Calculated properties

ωB97X-D3(BJ) run on gaseous RhOCl2⁻, triplet, anion of: dichlorooxorhodium finished: zero-point vibrational energy (ZPVE) = 0.119 eV